Q: What does r2SCAN+rVV10 give for Ga_Sb in BiSbTe3 (P2/m, No. 10) (atomically ordered alloy)?
A: The nearest-neighbour Ga–Te distance, charge state 0 is 2.67 Å and the Ga off-site displacement, q = 0 is 0.64 Å.